Computed values

compound, case, theory, remark, result
hydroxylated wurtzite ZnO(0001) (5.6 bridging OH/nm²), "C atom (in C5H15N2Sn; bonded to 3 H and Sn) of the adsorbed product of the step O-H* + SnMe(NMe2)3 → O-SnMe(NMe2)2* + HNMe2, θ = 0.92 nm⁻²", r²SCAN on r²SCAN+rVV10 geometries, the slab has an unscreened polarization field; the product may have lower forms, ground-state Bader charge of C -0.34 e; atoms-in-molecules (AIM) charge on C with the core vacancy present and its charge counted -1.21 e; core-hole-induced increase in the adsorbate's Bader electron count (overestimates CT) 0.20
reaction Ru(CH2CHCHCH2)(PhEt)* → Ru(cyclo[C(CHCH3)CHCHCHCHCH])(CH2CHCHCH2)* + H* on Ru(0001) precovered with 7.5 H per nm², "1.59 nm² cell, PhEt: ethylbenzene", harmonic transition-state theory on optB88-vdW//rev-vdW-DF2, "the same calculation in rev-vdW-DF2 missed its lab check on clean surfaces' barriers; a bond is so stretched that an adsorbate may be little more than its pieces; may be too fast, as any rise to the separated fragments isn't counted", "200 °C forward rate constant, log10(k/s⁻¹) 7.4; 300 °C forward rate constant, log10(k/s⁻¹) 8.2; 400 °C forward rate constant, log10(k/s⁻¹) 8.8"
amorphous In-Ga-Zn oxide (In:Ga:Zn = 1:1:2), O atom (of those within 4 Å) whose 1s level changes most at an O vacancy (charge +2), r²SCAN with half a core hole, such values missed their lab check; a learned potential made the glass; some sites aren't minima in HSE06; most sites include a lasting rearrangement of the glass, "mean of 35 site-resolved O K-edge NEXAFS onsets (threshold of 0.25 Mb, spectra broadened by 1 eV and calibrated to the experimental peak of ZnO) 531.71 eV; lowest O K-edge XAS onset energy among 35 sites (at a cross section of 0.25 Mb, broadened by 1 eV, aligned to the experimental ZnO peak) 530.66 eV; onset energy E_onset of the O K absorption edge at 0.25 Mb (largest of 35 site values, 1 eV broadening, calibrated against the measured ZnO peak) 532.69 eV; site-to-site variation in the oxygen K-edge onset (1σ, 35 sites) 0.56 eV; O K-edge absorption onset averaged over the 3 sites bonded to 1 Ga and 2 Zn (0.25 Mb threshold, 1 eV broadening, calibrated to the measured ZnO peak) 531.81 eV; O K-edge absorption onset averaged over the 5 sites bonded to 1 Ga and 3 Zn (0.25 Mb threshold, 1 eV broadening, calibrated to the measured ZnO peak) 532.32 eV"
equilibrium [Y(H2PO4)(H2O)7]²⁺ + H2O ⇌ [Y(HPO4)(H2O)8]⁺ + H⁺ in aqueous solution, "ligand, in any protonation state: phosphate", ωB97M-V/C-PCM//B3LYP-D4 with no outer waters and a literature proton hydration energy, the same calculation in ωB97M-V/SMD missed its lab check, ionisation constant pKa at 25 °C 1.5
wurtzite AlN, "Ca-for-Al substitution, charge +1, spin 1, about Cs symmetry, nucleus: N with 4 Al at 1.86 to 1.91 Å, 2.8 Å from the atom with the most spin, mean of 2 alike", r²SCAN on HSE06 geometries, in a test radical the isotropic part was over 25% off the all-electron value, a_iso(¹⁴N) 2.62 MHz; nitrogen-14 anisotropic hyperfine parameter (A∥ − a)/2 1.89 MHz
"In-Ga-Zn oxide (amorphous, 1:3:6 metal atomic ratio)", "O atom (bonded to 1 Ga and 3 Zn; 3.58 Å from the defect) at interstitial H (charge +1; as a hydroxyl; nearest metals Zn at 2.5 Å, Ga at 2.7 Å, In at 2.8 Å, Zn at 3.0 Å and Zn at 3.1 Å)", DFT (r2SCAN), "such values missed their lab check; a learned potential made the glass; the sign means little, as η is near 1", C_Q (e²qQ/h) of ¹⁷O -2.79 MHz; quadrupole asymmetry parameter η 0.97
Ge(111):H (1 H per top Ge), "etch step (*Ge)GeH3 + *Ge-H → *Ge + *Ge + GeH4(g) (GeH4 leaving, with a neighbour's H; once the site has reacted with 2 H2), simulation cell of 1.25 nm²", HSE06-D3(BJ)//r²SCAN+rVV10, "its k-points omit Γ, so the gap may be too wide", theoretical pre-reaction bandgap of the thin slab with surface states 1.88 eV; E_HOMO − E_vac of the slab before reaction -4.91 eV; lowest unoccupied level of the slab relative to the vacuum level before reaction -3.03 eV; theoretical transition-state bandgap of the thin slab with surface states 0.66 eV
hydroxylated α-quartz SiO2(0001) (9.7 geminal silanols/nm²), "etch step (*O)SiF3 + FNO(g) → *ONO + SiF4(g) (FNO breaking the last Si-O back bond; once the site has reacted with 1 HF), simulation cell of 1.44 nm²", r²SCAN+rVV10, this method missed its lab check on barriers; a lower path may exist, "energy barrier measured from an intermediate state 0.95 eV; relative TS energy (separated reactants = 0) 0.54 eV; reverse activation barrier with respect to the adsorbed final state 0.67 eV; overall energy barrier (largest increase from any state to a subsequent one, including desorption) 0.95 eV"
"In-Ga-Zn oxide (amorphous, 1:2:1 metal atomic ratio)", "In atom (bonded to 5 O; 2.61 Å from the defect) at interstitial H (charge +1; as a hydroxyl; nearest metals Zn at 2.4 Å, Ga at 2.4 Å, In at 2.6 Å, In at 2.6 Å and In at 2.7 Å)", DFT (r2SCAN), "such values missed their lab check, which had only other elements; a learned potential made the glass", C_Q (e²qQ/h) of ¹¹⁵In -157 MHz; quadrupole asymmetry parameter η 0.27
hydroxylated (-111) surface of monoclinic HfO2 with 2.3 terminal OH/nm² and 2.3 bridging OH/nm², "band of the Hf-O stretch of OH bonded to Hf (one mode per cell) at the reacting site before the step O-H* + SiCl4 → O-SiCl3* + HCl, in-plane cell area of 1.3 nm²", r²SCAN+rVV10, -, average interatomic distance in the bonds that stretch 2.037 Å; Cartesian harmonic force constant k coupling the two atoms along their bond 12.6 eV/Å²
interstitial H near the interface of HfO2/SiO2 on Si0.75Ge0.25(001) strained to Si, "0.3 Å into the amorphous SiO2 from interface 4, the lower (001) face of Si0.75Ge0.25 against SiO2, bonded to 1 O at charge +1, bonded to 1 Si at charge -1, Fermi level at the VBM of Si0.75Ge0.25, against H2 molecules", HISS, one site in one model; its rebonding leaves an atom further out short of a bond; not checked against measurements, "ΔEf, charge state 0 1.22 eV"
3C-GaP, "H–Te complex (H_i–Te_P), charge +1, spin 1/2, about Cs symmetry, nucleus: P with 4 Ga at 2.36 Å, 2.36 Å from the atom with the most spin", hybrid DFT (HSE06), this charge is never the stable one; the isotropic part lacks core polarization, ³¹P isotropic hyperfine interaction a_iso 68.9 MHz; b(³¹P) (A∥ = a + 2b) 11.4 MHz